DFT results

Q: What does PBEsol ΔSCF on r2SCAN+rVV10 geometries give for a Cl atom (bonded to Ti of the surface) of reacted ClF3 (split into Cl (on Ti), 2 × F (on Ti) and HF (with H from the slab, with no bond to the surface)) on TiN(111) covered by 2/3 ML O + 1/3 ML OH, both on the N sites that continue the bulk lattice (coverage 1.08 × 10¹⁴ cm⁻²) (remark: its lab check passed, but had no case like this; an idealized termination; other products may be lower)?
A: The core-level Cl 2p3/2 binding energy (from the Fermi level, calibrated to one measured line) is 197.83 eV.

Q: What does HSE06 hybrid DFT give for the W vacancy in free-standing monolayer 2H-WSe2 under 2% biaxial tensile strain (remark: such values missed their lab check)?
A: The transition level above valence band (0/-1) is 1.06 eV, the transition level below conduction band (0/-1) is 0.73 eV, the transition level relative to the vacuum level (0/-1) is -4.50 eV, the transition level above valence band (-1/-2) is 1.91 eV, the transition level below conduction band (-1/-2) is -0.12 eV and the transition level relative to the vacuum level (-1/-2) is -3.65 eV.

Q: What does r2SCAN meta-GGA give for Rh (Fm-3m) (in biaxial tension in (110), equal strains in the plane, free along its normal) (remark: run without spin, though a magnetic state lies lower at the highest stress)?
A: The stiffness of the softest long-wavelength acoustic wave (at 8% biaxial strain) is 56.9 GPa.

Q: What does transition-state theory on rev-vdW-DF2//r2SCAN+rVV10 give for MoO2Cl2 adsorbed on a full inhibitor layer of 1,3-dimethylimidazol-2-ylidene (bound by IMe + H* → C5H9N2*; 0.7 per nm²) on amorphous SiO2 with 4.1 OH/nm² (1.45 nm² periodic slab, gas held at 10 Pa) (remark: not checked against measurements; one patch of a glass that a learned potential made; the slab has a lower form; with estimated vibrations)?
A: The log10 of the equilibrium fractional coverage by the intact molecule, ignoring reactions (400 °C) is -4.0.

Q: What does harmonic transition-state theory on RPBE//rev-vdW-DF2 give for the decomposition of adsorbed SiH3OC(CH3)(CHC(CH3)(O)) to adsorbed SiH2OC(CH3)(CHC(CH3)(O)) and an adsorbed hydrogen atom on the silicon-terminated (011) surface of PtSi (indexed with b < a < c) (remark: a lower, chelated state may have been missed)?
A: The log10 of the forward rate constant in s⁻¹ (200 °C) is 7.8, the log10 of the forward rate constant in s⁻¹ (300 °C) is 8.5 and the log10 of the forward rate constant in s⁻¹ (400 °C) is 9.0.

Q: What does transition-state theory on HSE06-D3(BJ)//r2SCAN+rVV10 give for the reaction [C4H8O]* + Ru(tmm)(CO)3 → [C4H8O]Ru(tmm)(CO)2* + CO (Ru(tmm)(CO)3 = tricarbonyl(trimethylenemethane)ruthenium) at a full inhibitor layer of butanal (bound by butanal → C4H8O*; 0.9 per nm²) on amorphous Si3N4 with surface densities of 4.3 NH2 and 4.3 NH per nm² (1.16 nm² periodic slab, gas held at 10 Pa) (remark: not checked against measurements; a spectator ligand has slipped on or left its metal; its edge-sharing tetrahedra may be unusually reactive; one patch of a glass that a learned potential made; the slab has a lower form; with estimated vibrations)?
A: The log10 of the net rate per site in s⁻¹, ignoring competing reactions (150 °C) is -26.9, the log10 of the net rate per site in s⁻¹, ignoring competing reactions (250 °C) is -21.8 and the log10 of the net rate per site in s⁻¹, ignoring competing reactions (350 °C) is -18.3.

Q: What does ωB97M-V//ωB97X-D3(BJ) give for the gas-phase dissociation AlF3(PMe3)⁺ (in loosely held pieces) → AlF3⁺ + PMe3 (remark: not checked against measurements)?
A: The dissociation energy at 0 K is 6.60 eV.

Q: What does RPBE give for a threefold-coordinated Al with a dangling bond (bonded to three N) near Si3N4/Al0.25Ga0.75N interfaces on polar Al0.25Ga0.75N faces (0.7 Å into the Al0.25Ga0.75N from interface 1, the metal face, (0001), of Al0.25Ga0.75N against Si3N4, total charge 0, reaction: Al• + H2 → Al-H + H) (remark: one path at one site in one model; the H2 is bound to the site; the released atom ends up bonded, not free; not checked against measurements)?
A: The energy of the initial state relative to the neutral dangling bond alone and H2 in the gas is 0.92 eV, the energy of the transition state relative to the neutral dangling bond alone and H2 in the gas is 1.50 eV, the energy of the final state relative to the neutral dangling bond alone and H2 in the gas is 0.23 eV and the reaction energy from separated reactants to separated products is 1.24 eV.

Q: What does r2SCAN (VASP) give for substitutional Mo on the Ru site at the (111) intrinsic stacking fault in ruthenium (#225)?
A: The Bader charge of Mo (on the site nearest the fault plane) is 0.9 e, the shortest Mo-Ru distance (on the site nearest the fault plane) is 2.622 Å, the displacement of Mo off its site (on the site nearest the fault plane) is 0.00 Å, the Bader charge of Mo (far from the fault) is 0.8 e, the shortest Mo-Ru distance (far from the fault) is 2.688 Å and the displacement of Mo off its site (far from the fault) is 0.00 Å.

Task: estimate the harmonic transition-state theory on rev-vdW-DF2 result for the reaction Rh(acac)(CO)2* → Rh(acac)(CO)* + CO* on Al/Rh-terminated RhAl(110) (acac: acetylacetonate) (remark: this method missed its lab check on barriers).
Answer: log10 of the forward rate constant in s⁻¹ (200 °C) 8.6, log10 of the forward rate constant in s⁻¹ (300 °C) 9.6, log10 of the forward rate constant in s⁻¹ (400 °C) 10.3, log10 of the backward rate constant in s⁻¹ (300 °C, per site at unit coverages) 2.3 and log10 of the reaction probability per collision from the gas (300 °C) 0.0

Task: estimate the HSE06 hybrid DFT result for the F_C–V_Si complex in 4H-silicon carbide (4H polytype, charge 0, spin 1/2, on the hexagonal site of C and the quasi-cubic site of Si, about C1 symmetry, nucleus: Si with 4 C at 1.83 to 1.90 Å, 1.83 Å from the atom with the most spin, the 2nd highest in isotropic coupling's size of 3 such) (remark: the isotropic part lacks core polarization).
Answer: isotropic ²⁹Si hyperfine coupling a 29.2 MHz and axial ²⁹Si hyperfine coupling b (A∥ = a + 2b) 0.53 MHz

Q: What does r2SCAN+rVV10 with HSE06 band edges give for the point defect Al_i in hexagonal cadmium selenide (dopant-favourable growth limit, μ_Al − μ_Al(elemental) = -0.44 eV) (remark: a lower state may be missing; the guest may have taken a host atom's site; not checked against measurements)?
A: The formation energy with Fermi level at valence band top (charge +1) is 0.63 eV.

Task: estimate the rev-vdW-DF2 on r2SCAN+rVV10 geometries result for an isolated O2 molecule on unsupported graphene with a V6 pore (one hexagon removed) lined by 6 O atoms in place of C (in its physisorption well on the way out).
Answer: net spin moment 2 μB

Task: estimate the r2SCAN+rVV10 result for the reaction F* + H* → HF(g) (recombinative desorption) at the two atoms of one dimer (Si-F and Ge-H) on otherwise clean Si(001)-2×1 (cell area 2.36 nm²).
Answer: F-H distance at the transition state (a bond that the reaction forms) 1.10 Å, Ge-H distance at the transition state (a bond that the reaction breaks) 1.98 Å, Si-F distance at the transition state (a bond that the reaction breaks) 1.91 Å and lower bound on the transition state's imaginary frequency 545 cm-1

Q: What does LAK on r2SCAN geometries give for an In atom (bonded to 6 O at 2.06 to 2.60 Å) in a-In–Ga–Zn–O with cation ratio In:Ga:Zn = 2:2:1 (sample 7, generated by quenching, no defect introduced) (remark: such values missed their lab check, which had only other elements; a learned potential made the glass)?
A: The quadrupole coupling C_Q of ¹¹⁵In is 233 MHz.

Q: What does PBEsol at r2SCAN's lattice give for the C_O–V_O complex in β-gallium oxide (q = +2, at one 3-coordinate O site and one 4-coordinate O site, point group C1) (remark: the structure may be metastable in r2SCAN)?
A: The bond length C-O (at the defect) is 1.539 Å.

Q: What does HSE06 hybrid DFT give for the point defect Hf_Al in wurtzite aluminum nitride (#186) (net charge +1 e)?
A: The on-site force constant of Hf (softest direction) is 27.8 eV/Å², the on-site force constant of Hf (intermediate direction) is 35.8 eV/Å² and the on-site force constant of Hf (stiffest direction) is 35.8 eV/Å².

Q: What does r2SCAN+rVV10 give for the reaction Ga* + 3 F* + 2 Al(CH3)3(g) → GaF(CH3)2(g) + 2 AlF(CH3)2(g) at the added Ga atom (originally bonded to 6 F) on GaF3(01-12) carrying one additional GaF3 formula unit (2.01 nm² supercell) (remark: this method missed its lab check on which materials etch)?
A: The overall reaction energy per atom removed is 0.28 eV.

Task: estimate the DD-PBE0 on HSE06 geometries result for the V_O–V_O complex in monoclinic hafnium oxide (charge -3, spin 1/2, on the O site with 4 Hf at a mean 2.20 Å and the O site with 4 Hf at a mean 2.20 Å, about Ci symmetry, nucleus: O with 4 Hf at 2.12 to 2.28 Å, 2.28 Å from the atom with the most spin, mean of 2 alike).
Answer: isotropic ¹⁷O hyperfine coupling a -3.69 MHz, axial ¹⁷O hyperfine coupling b (A∥ = a + 2b) -1.97 MHz, quadrupole coupling eQVzz/h of ¹⁷O 0.52 MHz and net spin on the atom (in its Voronoi cell) 0.028 electrons

Q: What does ωB97M-V//ωB97X-D3(BJ) give for the gas-phase dissociation Al(CH2tBu)Cl2⁻ → AlCl2 + CH2tBu⁻ (remark: not checked against measurements)?
A: The dissociation energy at 0 K is 4.15 eV.

Q: What does B2GP-PLYP-D3(BJ)//ωB97X-D3(BJ) give for the polar dissociation of an isolated RhFCl2 molecule to RhCl2⁺ and F⁻ by electron impact (remark: not checked against measurements; a ground state's spin is unsure)?
A: The thermochemical threshold energy at 0 K is 9.47 eV.

Task: estimate the PBE0-D3(BJ)//ωB97X-D3(BJ) result for the gas-phase electron-impact dissociative ionization e + GeFCl → GeCl⁺ + F + 2e (remark: not checked against measurements).
Answer: thermochemical threshold energy at 0 K 12.72 eV

Q: What does RPBE//r2SCAN+rVV10 give for the reaction La(NMe2)2* + F* → La vacancy + LaF(NMe2)2(g) at a top La atom (originally bonded to 9 F) on LaF3(0001) (1.33 nm² cell) (remark: not checked against measurements; a state may be metastable)?
A: The desorption energy of the etch product is 1.57 eV.

Task: estimate the r2SCAN meta-GGA result for an O vacancy near the interface of Al2O3 on Al0.25Ga0.75N(0001) (1.1 Å into the amorphous Al2O3 from interface 2, the N face, (000-1), of Al0.25Ga0.75N against Al2O3, at a site bonded to 3 Al) (remark: one site in one model; one charge is only metastable; the glass itself may hold the carrier; the defect moves or rebonds away from this site; not converged with the cell's size; the same calculation in HSE06 missed its lab check).
Answer: transition level above valence band of Al0.25Ga0.75N (-1/-2) 3.72 eV